An O atom (bonded to 4 Ga at 1.89 to 2.17 Å) in amorphous In-Ga oxide (In:Ga = 1:1) (defect-free, quenched sample 5) was studied in r2SCAN meta-GGA (remark: such values missed their lab check; a learned potential made the glass), where its ¹⁷O NMR quadrupolar coupling parameter C_Q equals 3.05 MHz and its EFG asymmetry parameter η equals 0.41.
Within r2SCAN meta-GGA, an O atom (bonded to 1 Ga and 3 Zn; 2.73 Å from the defect) at an O vacancy holding one H (charge +1; as H on metal; the missing O was bonded to 1 Ga and 3 Zn; nearest metals Ga at 1.9 Å, Zn at 2.0 Å, Zn at 2.5 Å, Zn at 2.6 Å and Zn at 3.5 Å) in amorphous Ga-Zn-O with Ga:Zn = 1:2 (remark: such values missed their lab check; a learned potential made the glass) is found to have a ¹⁷O NMR quadrupolar coupling parameter C_Q of 3.23 MHz and an EFG asymmetry parameter η of 0.44.
Within LAK on r2SCAN geometries, an O atom (bonded to 1 Ga and 3 Zn; 2.95 Å from the defect) at an O vacancy holding two H (charge +2; as one H on metal and a hydroxyl; the missing O was bonded to 2 Ga and 1 Zn; nearest metals Ga at 1.8 Å, Zn at 2.2 Å, Ga at 2.9 Å, Zn at 3.1 Å and Ga at 3.2 Å) in amorphous Ga-Zn oxide (Ga:Zn = 1:1) (remark: such values missed their lab check; a learned potential made the glass) is found to have a ¹⁷O NMR quadrupolar coupling parameter C_Q of -1.94 MHz.
Within LAK on r2SCAN geometries, an O atom (bonded to 1 In, 2 Ga and 1 Zn; 3.39 Å from the defect) at an O vacancy with one H 2.6 Å away (charge -1; as H on metal; the missing O was bonded to 3 In and 1 Zn; the metals nearest to the vacant site are Ga at 1.7 Å, In at 1.7 Å, In at 2.5 Å, In at 2.9 Å and Zn at 3.2 Å) in amorphous oxide with a metal composition of In:Ga:Zn = 4:1:1 (remark: such values missed their lab check; a learned potential made the glass; metals trap two of the electrons, and in HSE06 such forms are almost never as stable as charge +1) is found to have a ¹⁷O NMR quadrupolar coupling parameter C_Q of 1.58 MHz.
An O atom (bonded to 3 Ga; 3.80 Å from the defect) at an O vacancy holding one H (charge +1; as H on metal; the missing O was bonded to 1 In and 2 Ga; nearest metals Ga at 1.8 Å, Ga at 1.9 Å, In at 2.4 Å, Ga at 3.2 Å and Ga at 3.5 Å) in amorphous oxide with a metal composition of In:Ga:Zn = 1:4:1 was studied in r2SCAN meta-GGA (remark: such values missed their lab check; a learned potential made the glass), where its ¹⁷O NMR quadrupolar coupling parameter C_Q equals 5.79 MHz and its EFG asymmetry parameter η equals 0.41.
Within LAK on r2SCAN geometries, an O atom (bonded to 2 In and 1 Ga; 2.54 Å from the defect) at an O vacancy with one H 2.4 Å away (charge -1; as H on metal; the missing O was bonded to 3 Ga; the metals nearest to the vacant site are Ga at 1.4 Å, Zn at 2.0 Å, Ga at 2.3 Å, Zn at 3.0 Å and Ga at 3.2 Å) in amorphous oxide with a metal composition of In:Ga:Zn = 1:2:1 (remark: such values missed their lab check; a learned potential made the glass; metals trap two of the electrons, and in HSE06 such forms are almost never as stable as charge +1) is found to have a ¹⁷O NMR quadrupolar coupling parameter C_Q of 5.05 MHz.
An O atom (bonded to 3 Zn; to 1 In and 3 Zn without the defect; 3.40 Å from the defect) at an O vacancy with one H 3.6 Å away (charge -1; as H on metal; the missing O was bonded to 2 In and 2 Zn; the metals nearest to the vacant site are In at 1.8 Å, In at 2.1 Å, Zn at 2.3 Å, Zn at 2.4 Å and In at 3.5 Å) in amorphous oxide with a metal composition of In:Ga:Zn = 1:1:4 was studied in LAK on r2SCAN geometries (remark: such values missed their lab check; a learned potential made the glass; it may ionize in a larger cell; metals trap two of the electrons, and in HSE06 such forms are almost never as stable as charge +1), where its ¹⁷O NMR quadrupolar coupling parameter C_Q equals 2.82 MHz.
An O atom (bonded to 1 In and 2 Ga at 1.81 to 2.21 Å) in amorphous In-Ga oxide (In:Ga = 1:2) (defect-free, quenched sample 3) was studied in r2SCAN meta-GGA (remark: such values missed their lab check; a learned potential made the glass), where its ¹⁷O NMR quadrupolar coupling parameter C_Q equals -4.70 MHz and its EFG asymmetry parameter η equals 0.89.
An O atom (neighbours Ga at 1.85 Å (which has 4 O), Zn at 2.10 Å (4 O), Zn at 2.11 Å (4 O), In at 2.48 Å (6 O); 1.64 Å from the defect) at an O vacancy (charge +2; the missing O was bonded to 1 In, 1 Ga and 2 Zn; nearest metals Zn at 1.9 Å, Zn at 2.2 Å, Ga at 2.4 Å, In at 2.6 Å and Zn at 3.1 Å) in amorphous oxide with a metal composition of In:Ga:Zn = 5:1:6 was studied in HSE06 on r2SCAN geometries (remark: such values missed their lab check; a learned potential made the glass), where its ¹⁷O NMR quadrupolar coupling parameter C_Q equals -3.04 MHz and its EFG asymmetry parameter η equals 0.77.
An O atom (bonded to 4 In; 2.97 Å from the defect) at an O vacancy holding one H (charge -1; as H on metal; the missing O was bonded to 3 In and 1 Zn; nearest metals In at 1.6 Å, In at 2.0 Å, Zn at 2.1 Å, In at 2.7 Å and In at 3.4 Å) in amorphous oxide with a metal composition of In:Ga:Zn = 5:1:3 was studied in HSE06 on r2SCAN geometries (remark: such values missed their lab check; a learned potential made the glass; it may ionize in a larger cell; metals trap two of the electrons, and in HSE06 such forms are almost never as stable as charge +1), where its ¹⁷O NMR quadrupolar coupling parameter C_Q equals 3.04 MHz.
An O atom (bonded to 2 In, 1 Ga and 1 Zn at 1.90 to 2.15 Å) in amorphous InGaZnO4 (cooled at 3 K/ps) (defect-free, quenched sample 6) was studied in HSE06 on r2SCAN geometries (remark: such values missed their lab check; a learned potential made the glass), where its ¹⁷O NMR quadrupolar coupling parameter C_Q equals -2.15 MHz.
An O atom (bonded to 2 In and 2 Zn; 2.81 Å from the defect) at an O vacancy holding one H (charge +1; as H on metal; the missing O was bonded to 2 In and 2 Zn; nearest metals Zn at 1.9 Å, In at 2.0 Å, Zn at 2.3 Å, In at 2.4 Å and Zn at 3.3 Å) in amorphous In-Zn-O with In:Zn = 1:2 was studied in HSE06 on r2SCAN geometries (remark: such values missed their lab check; a learned potential made the glass; the sign means little, as η is near 1), where its ¹⁷O NMR quadrupolar coupling parameter C_Q equals -2.38 MHz.
Within r2SCAN meta-GGA, an O atom (neighbours Ga at 1.90 Å (which has 3 O), Zn at 1.91 Å (4 O), In at 2.12 Å (5 O); 2.48 Å from the defect) at an O vacancy holding one H (charge -1; as H on metal; the missing O was bonded to 1 In, 1 Ga and 1 Zn; nearest metals Ga at 1.5 Å, In at 1.8 Å, Zn at 2.1 Å, In at 3.6 Å and In at 3.6 Å) in amorphous oxide with a metal composition of In:Ga:Zn = 2:1:1 (remark: such values missed their lab check; a learned potential made the glass; it may ionize in a larger cell; metals trap two of the electrons, and in HSE06 such forms are almost never as stable as charge +1) is found to have a ¹⁷O NMR quadrupolar coupling parameter C_Q of 4.66 MHz and an EFG asymmetry parameter η of 0.62.
An O atom (bonded to 3 In and 1 Zn; 2.77 Å from the defect) at an O vacancy (charge +2; the missing O was bonded to 2 In and 2 Zn; nearest metals Zn at 2.3 Å, In at 2.3 Å, In at 2.4 Å, Zn at 2.9 Å and Zn at 3.2 Å) in amorphous oxide with a metal composition of In:Ga:Zn = 1:1:2 was studied in LAK on r2SCAN geometries (remark: such values missed their lab check; a learned potential made the glass; includes a lasting rearrangement of the glass), where its ¹⁷O NMR quadrupolar coupling parameter C_Q equals 1.11 MHz.
An O atom (bonded to 2 In and 2 Zn; 3.10 Å from the defect) at an O vacancy (charge 0; the missing O was bonded to 1 In and 2 Zn; nearest metals Zn at 1.4 Å, Zn at 1.7 Å, In at 1.9 Å, Zn at 3.4 Å and Zn at 3.5 Å) in amorphous In-Zn-O with In:Zn = 1:1 was studied in LAK on r2SCAN geometries (remark: such values missed their lab check; a learned potential made the glass), where its ¹⁷O NMR quadrupolar coupling parameter C_Q equals 1.75 MHz.
Within r2SCAN meta-GGA, an O atom (bonded to 2 Ga and 1 Zn; 3.27 Å from the defect) at an O vacancy holding one H (charge +1; as H on metal; the missing O was bonded to 2 Ga and 1 Zn; nearest metals Ga at 1.8 Å, Zn at 2.0 Å, Ga at 2.8 Å, Zn at 3.3 Å and Ga at 3.5 Å) in amorphous oxide with a metal composition of In:Ga:Zn = 1:3:2 (remark: such values missed their lab check; a learned potential made the glass; includes a lasting rearrangement of the glass) is found to have a ¹⁷O NMR quadrupolar coupling parameter C_Q of 5.87 MHz and an EFG asymmetry parameter η of 0.18.
Within HSE06 on r2SCAN geometries, an O atom (bonded to 2 In and 2 Zn at 1.95 to 2.20 Å) in amorphous oxide with a metal composition of In:Ga:Zn = 2:1:3 (quenched sample no. 6, free of defects) (remark: such values missed their lab check; a learned potential made the glass) is found to have a ¹⁷O NMR quadrupolar coupling parameter C_Q of 1.46 MHz.
Within HSE06 on r2SCAN geometries, an O atom (bonded to 3 In; 3.61 Å from the defect) at interstitial H (charge +1; as a hydroxyl; nearest metals Zn at 2.3 Å, Zn at 2.3 Å, In at 2.5 Å, In at 2.6 Å and In at 2.7 Å) in amorphous In-Zn-O with In:Zn = 5:1 (remark: such values missed their lab check; a learned potential made the glass) is found to have a ¹⁷O NMR quadrupolar coupling parameter C_Q of 5.17 MHz.
An O atom (bonded to 2 In and 1 Ga; 2.82 Å from the defect) at an O vacancy holding one H (charge -1; as H on metal; the missing O was bonded to 2 In and 2 Zn; nearest metals Zn at 1.9 Å, In at 2.2 Å, In at 2.3 Å, Zn at 2.3 Å and Zn at 3.0 Å) in amorphous oxide with a metal composition of In:Ga:Zn = 3:1:1 was studied in HSE06 on r2SCAN geometries (remark: such values missed their lab check; a learned potential made the glass; it may ionize in a larger cell; metals trap two of the electrons, and in HSE06 such forms are almost never as stable as charge +1), where its ¹⁷O NMR quadrupolar coupling parameter C_Q equals 2.71 MHz.
Within HSE06 on r2SCAN geometries, an O atom (bonded to 3 In and 1 Ga at 1.82 to 2.44 Å) in amorphous In-Ga-O with In:Ga = 3:1 (quenched sample no. 8, free of defects) (remark: such values missed their lab check; a learned potential made the glass) is found to have a ¹⁷O NMR quadrupolar coupling parameter C_Q of 3.06 MHz.
An O atom (bonded to 3 Ga; 3.77 Å from the defect) at an O vacancy holding two H (charge +2; as one H on metal and a hydroxyl; the missing O was bonded to 3 Ga; nearest metals Ga at 1.8 Å, Ga at 1.8 Å, Ga at 2.3 Å, Ga at 2.9 Å and Ga at 3.3 Å) in Ga2O3 in the amorphous phase was studied in LAK on r2SCAN geometries (remark: such values missed their lab check; a learned potential made the glass), where its ¹⁷O NMR quadrupolar coupling parameter C_Q equals 4.36 MHz.
An O atom (bonded to 1 In and 3 Zn; 3.05 Å from the defect) at interstitial H (charge -1; as a hydroxyl; nearest metals Zn at 2.4 Å, Zn at 2.4 Å, Zn at 2.6 Å, Zn at 2.8 Å and In at 2.9 Å) in amorphous In-Zn-O with In:Zn = 1:5 was studied in LAK on r2SCAN geometries (remark: such values missed their lab check; a learned potential made the glass; it may ionize in a larger cell; metals trap two of the electrons, and in HSE06 such forms are almost never as stable as charge +1), where its ¹⁷O NMR quadrupolar coupling parameter C_Q equals -3.32 MHz.
Within LAK on r2SCAN geometries, an O atom (bonded to 4 In; 3.14 Å from the defect) at an O vacancy with one H 2.5 Å away (charge -1; as H on metal; the missing O was bonded to 3 In; the metals nearest to the vacant site are In at 1.7 Å, In at 2.0 Å, In at 2.5 Å, In at 3.3 Å and In at 4.0 Å) in amorphous In2O3 (remark: such values missed their lab check; a learned potential made the glass; it may ionize in a larger cell; metals trap two of the electrons, and in HSE06 such forms are almost never as stable as charge +1) is found to have a ¹⁷O NMR quadrupolar coupling parameter C_Q of 1.45 MHz.
Within r2SCAN meta-GGA, an O atom (bonded to 4 Ga; 2.83 Å from the defect) at an O vacancy holding two H (charge 0; as two H on metals; the missing O was bonded to 3 Ga; nearest metals Ga at 1.9 Å, Ga at 2.1 Å, Ga at 2.6 Å, Ga at 3.0 Å and Ga at 3.4 Å) in amorphous Ga-Zn-O with Ga:Zn = 5:1 (remark: such values missed their lab check; a learned potential made the glass) is found to have a ¹⁷O NMR quadrupolar coupling parameter C_Q of 3.05 MHz and an EFG asymmetry parameter η of 0.65.
Within HSE06 on r2SCAN geometries, an O atom (neighbours Ga at 1.86 Å (which has 4 O), Ga at 1.91 Å (4 O), Ga at 2.03 Å (4 O); 1.69 Å from the defect) at an O vacancy (charge +2; the missing O was bonded to 3 Ga; nearest metals Ga at 2.2 Å, Ga at 2.3 Å, Ga at 2.3 Å, Ga at 3.4 Å and In at 3.4 Å) in amorphous In-Ga-O with In:Ga = 1:5 (remark: such values missed their lab check; a learned potential made the glass) is found to have a ¹⁷O NMR quadrupolar coupling parameter C_Q of 5.93 MHz and an EFG asymmetry parameter η of 0.23.
An O atom (bonded to 1 Ga and 2 Zn; 2.86 Å from the defect) at an O vacancy (charge 0; the missing O was bonded to 1 Ga and 2 Zn; nearest metals Ga at 1.5 Å, Zn at 1.5 Å, Zn at 2.2 Å, Zn at 3.2 Å and Zn at 3.6 Å) in amorphous Ga-Zn-O with Ga:Zn = 1:5 was studied in LAK on r2SCAN geometries (remark: such values missed their lab check; a learned potential made the glass), where its ¹⁷O NMR quadrupolar coupling parameter C_Q equals 4.13 MHz.
An O atom (bonded to 1 In and 2 Ga; to 2 In and 2 Ga without the defect; 2.56 Å from the defect) at interstitial H (charge -1; as a hydroxyl; nearest metals Zn at 2.4 Å, In at 2.5 Å, In at 2.5 Å, Ga at 2.7 Å and Ga at 2.7 Å) in amorphous oxide with a metal composition of In:Ga:Zn = 2:3:1 was studied in LAK on r2SCAN geometries (remark: such values missed their lab check; a learned potential made the glass; metals trap two of the electrons, and in HSE06 such forms are almost never as stable as charge +1), where its ¹⁷O NMR quadrupolar coupling parameter C_Q equals 3.27 MHz.
An O atom (bonded to 4 In at 2.07 to 2.32 Å) in amorphous oxide with a metal composition of In:Ga:Zn = 3:2:1 (quenched sample no. 3, free of defects) was studied in HSE06 on r2SCAN geometries (remark: such values missed their lab check; a learned potential made the glass), where its ¹⁷O NMR quadrupolar coupling parameter C_Q equals 2.74 MHz.
Within HSE06 on r2SCAN geometries, an O atom (bonded to 3 Ga; 3.69 Å from the defect) (the lower in coupling of 2 such) at interstitial H (charge +1; as a hydroxyl; nearest metals Zn at 2.3 Å, Ga at 2.4 Å, Zn at 2.5 Å, Ga at 2.7 Å and Ga at 3.2 Å) in amorphous Ga-Zn-O with Ga:Zn = 2:1 (remark: such values missed their lab check; a learned potential made the glass; includes a lasting rearrangement of the glass) is found to have a ¹⁷O NMR quadrupolar coupling parameter C_Q of 5.08 MHz.
Within HSE06 on r2SCAN geometries, an O atom (bonded to 3 In and 1 Zn; 3.42 Å from the defect) at an O vacancy (charge +2; the missing O was bonded to 1 In, 2 Ga and 1 Zn; nearest metals Zn at 2.2 Å, Ga at 2.3 Å, Ga at 2.4 Å, In at 2.5 Å and Zn at 3.4 Å) in amorphous oxide with a metal composition of In:Ga:Zn = 3:1:2 (remark: such values missed their lab check; a learned potential made the glass) is found to have a ¹⁷O NMR quadrupolar coupling parameter C_Q of -2.80 MHz.
An O atom (bonded to 1 In, 1 Ga and 1 Zn at 1.86 to 2.17 Å) in amorphous oxide with a metal composition of In:Ga:Zn = 2:1:2 (quenched sample no. 5, free of defects) was studied in r2SCAN meta-GGA (remark: such values missed their lab check; a learned potential made the glass), where its ¹⁷O NMR quadrupolar coupling parameter C_Q equals 4.42 MHz and its EFG asymmetry parameter η equals 0.19.
An O atom (bonded to 4 In at 2.11 to 2.33 Å) in amorphous In-Zn oxide (In:Zn = 2:1) (defect-free, quenched sample 3) was studied in r2SCAN meta-GGA (remark: such values missed their lab check; a learned potential made the glass; the sign means little, as η is near 1), where its ¹⁷O NMR quadrupolar coupling parameter C_Q equals 2.24 MHz and its EFG asymmetry parameter η equals 0.98.